Simulation summary

orthorhombic Ru2Si in #62, free-standing 0.44 nm thick (100) film, 10 atomic layers, both faces Ru-terminated and cut 0.18 Å above the next Si layer, 300 K, current along [010] | PBEsol on rescaled r2SCAN geometries (remark: not checked against measurements; functionals differ widely on its moments) | Sharvin conductance per unit width: 5.88 G₀/nm | area-specific ballistic conductance G_bal/A: 1.04 ×10¹⁵ S/m² | ratio of ballistic conductance per cross-sectional area to that of the bulk: 1.39 | (σ/τ)/(σ/τ)_bulk at equal constant τ: 1.01
2H-tungsten(IV) sulfide in #194, substitutional Zn impurity at the W site | G0W0@r2SCAN + r2SCAN+rVV10 relaxation energies (remark: a lower state may be missing; a doubtful quasiparticle; not converged with the cell's size; not checked against measurements) | (-/2-) level relative to the valence band maximum: 1.15 eV
chlorine adatom on oxygen-precovered molybdenum (110) (5.3 × 10¹⁴ O atoms/cm²), 1.12 nm² cell | rev-vdW-DF2 (remark: this method missed its lab check on clean surfaces) | adsorbate binding energy (negative = attractive): -4.15 eV | shift in adsorption energy vs. the clean surface (positive if weaker): 0.27 eV
monoclinic hafnium(IV) oxide, substitutional P impurity at the O site, on the O site with 3 Hf neighbours at a mean 2.08 Å, net spin 1 μB at charge +2 and 0 μB at charge +1, in a metastable form at charge +1 | HISS (remark: it has rearranged away from the named sites; one charge is never the lowest (negative U); this method missed its lab check) | (2+/+) level relative to the valence band maximum: 3.21 eV | (2+/+) level's depth below the conduction band minimum: 3.37 eV
isolated neutral V–Cs atom pair, lowest electronic state found, spin-unrestricted | scalar-relativistic ωB97M-V (remark: unlike r2SCAN's) | number of excess majority-spin electrons at a distance of 2 Å: 4 | number of excess majority-spin electrons at a distance of 2.2 Å: 4 | number of excess majority-spin electrons at a distance of 2.4 Å: 4 | number of excess majority-spin electrons at a distance of 2.6 Å: 4 | number of excess majority-spin electrons at a distance of 2.8 Å: 4
a-Si3N4 with 4.3 NH2/nm² and 4.3 NH/nm², reaction Mo(CO)6 → MoC6O6(NH2)* (in which the surface's Si-N bond parts, with what it took from the surface in brackets) at a full inhibitor layer of butyltrihydroxysilane (bound by Si(nBu)(OH)3 + NH2* → SiC4H11O3* + NH3; 3.4 per nm²), 1.16 nm² cell, gas at 10 Pa | transition-state theory on rev-vdW-DF2//r2SCAN+rVV10 (remark: not checked against measurements; from a constrained structure, not a true saddle; its edge-sharing tetrahedra may be unusually reactive; one patch of a glass that a learned potential made; the final products' energy is unknown; the slab has a lower form; with estimated vibrations) | log10 of the site-normalized net reaction rate in s⁻¹ at 150 °C, with competing channels neglected: -49.1 | log10 of the site-normalized net reaction rate in s⁻¹ at 250 °C, with competing channels neglected: -39.8 | log10 of the site-normalized net reaction rate in s⁻¹ at 350 °C, with competing channels neglected: -33.4
isolated neutral Kr–Pt atom pair, lowest electronic state found, positive if the Pt end is positive | scalar-relativistic r2SCAN | electric dipole moment μ(r = 0.8 Å): 0.03 D | electric dipole moment μ(r = 0.9 Å): -0.88 D | electric dipole moment μ(r = 1 Å): -0.27 D | electric dipole moment μ(r = 1.1 Å): 0.41 D | electric dipole moment μ(r = 1.2 Å): 0.82 D | electric dipole moment μ(r = 1.3 Å): 0.97 D
a-Ga2O3, O atom (bonded to 3 Ga; to 2 Ga without the defect; 3.65 Å from the defect) at interstitial H (charge -1; as a hydroxyl; nearest metals Ga at 2.5 Å, Ga at 2.5 Å, Ga at 2.6 Å, Ga at 2.7 Å and Ga at 2.7 Å) | DFT-r2SCAN (remark: such values missed their lab check; a learned potential made the glass; metals trap two of the electrons, and in HSE06 such forms are almost never as stable as charge +1; includes a lasting rearrangement of the glass) | C_Q(¹⁷O): 4.83 MHz | quadrupolar asymmetry parameter η_Q: 0.43
Si(111) covered by 1 ML H (one per top Si atom), etch step (*Si)SiH2(OH) → *Si(OH) + SiH2(g) (SiH2 leaving), 1.15 nm² cell | ωB97M-V//r2SCAN+rVV10 (remark: r2SCAN+rVV10 missed its lab check on barriers; a structure isn't fully relaxed; the products lie above the transition state; the saddle covers only part of the step) | max_(i<j) (E_j − E_i) along the reaction path, including desorption: 2.80 eV
aqueous-phase silicon–nitrogen bond hydrolysis assisted by NH3 in silicon nitride modeled as the Si(NH2)2F-NHSiH3 cluster, 3 further explicit waters, etchant at 1 mol/L, an alternative to the lowest path found, associative path | LC-ωPBE-D3(BJ)/SMD//B3LYP-D4 (remark: this method missed its lab check; ωB97M-V's Si-N barriers are far below those from measured etch rates) | maximum Gibbs energy rise from the reactants or any minimum to a later transition state at 25 °C: 54.0 kJ/mol
α-cristobalite SiO2(101) surface with a single-silanol density of 4.9 nm⁻², reaction O-GaMe2* + H2O → O-GaMe(OH)* + CH4 (co-reactant's ligand exchange; following O-H* + GaMe3 → O-GaMe2* + CH4; the grafted Ga is bonded to one O and one OH of the surface), 1.63 nm² cell | transition-state theory on ωB97M-V//r2SCAN+rVV10 (remark: r2SCAN+rVV10 missed its lab check on barriers) | log₁₀ of the rate of crossing the barrier from the gas, per free site, in s⁻¹, at p = 1 Torr and T = 100 °C: -5.9 | log₁₀ of the rate of crossing the barrier from the gas, per free site, in s⁻¹, at p = 1 Torr and T = 200 °C: -4.4 | log₁₀ of the rate of crossing the barrier from the gas, per free site, in s⁻¹, at p = 1 Torr and T = 300 °C: -3.4 | log₁₀ of the rate of crossing the barrier from the gas, per free site, in s⁻¹, at p = 1 Torr and T = 400 °C: -2.7 | log₁₀ of the first-order rate constant for reaction from the adsorbed state, in s⁻¹, at 100 °C: -5.9 | log₁₀ of the first-order rate constant for reaction from the adsorbed state, in s⁻¹, at 200 °C: -2.2
gaseous SOBr⁻, triplet, anion of: bromooxosulfur | ωB97X-D3(BJ) (remark: a ground state's spin is unsure) | S–O interatomic distance: 1.498 Å | S–Br interatomic distance: 3.070 Å | angle subtended at S by Br and O: 180 °
B19 WIr | RPBE (remark: not checked against measurements) | ballistic conductance per unit area across the (001) plane: 0.774 ×10¹⁵ S/m² | ballistic conductance per unit area across the (100) plane: 0.992 ×10¹⁵ S/m² | ballistic conductance per unit area across the (010) plane: 0.981 ×10¹⁵ S/m² | ballistic conductance per unit area across the (110) plane: 1.03 ×10¹⁵ S/m² | ballistic conductance per unit area across the (101) plane: 0.939 ×10¹⁵ S/m² | ballistic conductance per unit area across the (011) plane: 0.970 ×10¹⁵ S/m²
a-In-Zn-O (cation ratio In:Zn = 1:1), O atom (bonded to 2 In and 2 Zn; 3.11 Å from the defect) at an O vacancy holding one H (charge +1; as H on metal; the missing O was bonded to 3 In and 1 Zn; nearest metals Zn at 1.9 Å, In at 2.2 Å, In at 2.6 Å, In at 2.7 Å and Zn at 2.7 Å) | HSE06 on r2SCAN geometries (remark: such values missed their lab check; a learned potential made the glass) | C_Q(¹⁷O): -1.96 MHz
3C-SiC:Bi (F-43m, [Bi] = 3.0×10²¹ cm⁻³, 6.25% of C sites), periodic array of neutral dopants, at the undoped r2SCAN lattice, no spin-orbit coupling | TASK on r2SCAN geometries (remark: not checked against measurements; the valence band edge is ill-defined) | calculated mean energy of the in-gap impurity band above the valence band maximum: 0.48 eV | calculated offset from the valence band maximum to the bottom of the in-gap dopant band: 0.05 eV | calculated upper limit of the impurity-induced band of gap states above the valence band maximum (VBM): 0.92 eV | filling factor of the impurity band within the energy gap: 100 % | weight of the in-gap impurity states on the Bi site: 31 % | contribution of the atoms neighboring Bi to the in-gap impurity band: 15 %
reaction TiI4(g) + 4/3 Si3H8(g) → TiSi2(s) + 2 SiI2(g) + 16/3 H2(g), per TiI4 consumed | RPBE//rev-vdW-DF2 (remark: this method missed its lab check, putting depositions too far uphill) | reaction energy without zero-point or thermal corrections: 2.48 eV | Gibbs free energy change at 200 °C for gaseous reactants and products each at 1 bar: -0.47 eV | Gibbs free energy change at 300 °C for gaseous reactants and products each at 1 bar: -1.02 eV | Gibbs free energy change at 400 °C for gaseous reactants and products each at 1 bar: -1.57 eV
gaseous ZrCp2Me2, name: bis(cyclopentadienyl)dimethylzirconium | binary-encounter-Bethe (BEB) theory on Hartree-Fock orbitals with an ωB97M-V threshold (remark: not checked against measurements; Hartree-Fock's electronic state may differ from DFT's) | total electron-impact ionization cross section at 10 eV: 0.621 Å² | total electron-impact ionization cross section at 12 eV: 2.59 Å² | total electron-impact ionization cross section at 15 eV: 5.63 Å² | total electron-impact ionization cross section at 20 eV: 12.4 Å² | total electron-impact ionization cross section at 30 eV: 22.2 Å² | total electron-impact ionization cross section at 50 eV: 30.2 Å²
Hf0.5Zr0.5O2 (polar orthorhombic Pca2₁) doped with Ba on 3.12% of the cation sublattice and charge-balanced by vacancies on 1.56% of O sites, (001) film at +2% biaxial strain, one quasi-random Zr16Hf15BaO63 cell, single domain, axis 1 the long one and 3 along the polarization as counted from fluorite | DFT-PBEsol (remark: not checked against measurements) | stiffness coefficient C44: 77 GPa | stiffness coefficient C55: 62 GPa | stiffness coefficient C66: 92 GPa
gaseous SnEtCl, name: chloro(ethyl)tin | ωB97M-V without VV10//ωB97X-D3(BJ) (remark: not checked against measurements) | isotropic static electronic polarizability: 12.5 Å³
amorphous multicomponent oxide with In, Ga and Zn cations in a mole ratio of 10:1:1, In atom (neighbours O at 2.02, 2.03 and 2.06 Å; H at 1.79 Å; nearest metal Ga at 3.37 Å; 1.79 Å from the defect) at an O vacancy holding one H (charge +1; as H on metal; the missing O was bonded to 3 In; nearest metals In at 1.8 Å, In at 2.2 Å, In at 2.3 Å, In at 3.2 Å and In at 3.6 Å) | LAK on r2SCAN geometries (remark: such values missed their lab check, which had only other elements; a learned potential made the glass) | C_Q (e²qQ/h) of ¹¹⁵In: 61 MHz | quadrupolar asymmetry parameter η_Q: 0.46
hexagonal ScOsGe in #189, r2SCAN structure | DFT-HSE06 | average Fermi velocity: 6.45 ×10⁵ m/s
tetragonal strontium titanium trioxide, substitutional Al impurity at the Ti site, charge +1, spin 1, about C1 symmetry, nucleus: Al with 6 O at 1.87 to 1.94 Å, part of the defect, 1.94 Å from the atom with the most spin | PBEsol on HSE06 geometries (remark: some of the distortion may be the host's own; the isotropic part lacks core polarization) | ²⁷Al Fermi contact coupling A_iso: -13.6 MHz | ²⁷Al dipolar hyperfine coupling b (A_∥ = a_iso + 2b): 0.05 MHz
monoclinic zirconium(IV) oxide, Mn interstitial defect, with the pure elements as reservoirs | rev-vdW-DF2 with HSE06 band edges (remark: a lower state may be missing; not checked against measurements) | defect formation enthalpy with the Fermi energy at midgap: 0.80 eV | energetically most favorable charge state, Fermi level halfway between VBM and CBM: 2 e
SiH2OCH3 surface species on a NbSi2(10-12) slab with silicon termination | rev-vdW-DF2 (remark: the surface itself rearranges) | intra-adsorbate O–Si bond length: 1.86 Å | longest Si–H bond in the adsorbed species: 1.63 Å
atomic F adsorbed on TiN(111), with a full layer of NH in the places of the next N, coverage 1.08 per nm² | r2SCAN+rVV10 (remark: an idealized termination; a bond of the surface opens) | shortest bond length between an F atom of the adsorbate and an Ti atom of the surface: 1.78 Å
F substitutional at the Se site of freestanding single-layer 1T-SnSe2 | DFT-HSE06 (remark: such sites, shapes and spins missed their lab check) | total spin moment, charge state +1: 0.0 Bohr magnetons | shortest F–Sn bond length, charge state +1: 2.24 Å | Bader (QTAIM) charge of the F atom, q = +1: -0.81 e | total spin moment, charge state -1: 0.0 Bohr magnetons | shortest F–Sn bond length, charge state -1: 2.25 Å | Bader (QTAIM) charge of the F atom, q = -1: -0.82 e
Y in place of Zr paired with a vacancy of O at the 180° domain wall on (010) in polar orthorhombic (Pca21) ZrO2, with the tetragonal pattern kept and the polar layers in register, charge +1, defect at (0, 0, 0) and (0.25, -0.25, 0.25) of the non-polar parent's cell, 3-fold O site, one defect per 54 Å² of wall | PBEsol on r2SCAN+rVV10 geometries (remark: not checked against measurements; the defect's form is only metastable; the wall slides freely from some places; uncorrected for its images' field, which can attract the wall) | binding energy between defect and domain wall, E_b > 0 for attraction: 0.393 eV
a-InGaZnO4, Zn atom (bonded to 4 O; 2.42 Å from the defect) at interstitial H (charge +1; as a hydroxyl; nearest metals Zn at 2.4 Å, Zn at 2.5 Å, Zn at 2.6 Å, In at 2.7 Å and Zn at 2.9 Å) | DFT-r2SCAN (remark: not checked against measurements; a learned potential made the glass; includes a lasting rearrangement of the glass; without the cell's charged background, about 0.2 eV higher per unit of positive charge; with the core hole its sign may differ) | Zn 1s BE shift (initial state only) vs. mean Zn BE of the defect-free film: 0.00 eV | initial-state Zn 1s core-level binding energy shift relative to the same atom in the defect-free structure: -0.11 eV
Cu in Fm-3m, Cr on Cu's site at the 1/2⟨110⟩ 60° dislocation, Burgers vector 1/2⟨110⟩, line along ⟨110⟩, glide plane (111), one defect per 7.6 Å of line | r2SCAN on PBEsol geometries (remark: this method missed its lab check) | E_b to the dislocation, positive if attractive: 0.20 eV
MoOI2 surface species on a Mo3Si(110) slab with silicon termination | optB88-vdW//rev-vdW-DF2 (remark: the same calculation in rev-vdW-DF2 missed its lab check) | adsorbate binding energy (negative = attractive): -4.61 eV | formation energy relative to Mo(s), HI(g), H2O(g) and H2(g): -3.96 eV
Mo adsorbed on free-standing monolayer 1T-PtS2 | r2SCAN+rVV10 (remark: the same atoms are lower as another defect; not checked against measurements) | binding energy of the free neutral atom to the sheet (positive if bound): 3.15 eV
elementary step CCH2CH2CCCH2CHC* + * → CCH2CH2CCCHCHC* + H* on Ir(111) | RPBE//rev-vdW-DF2 | transition-state energy relative to the adsorbed reactant: 1.12 eV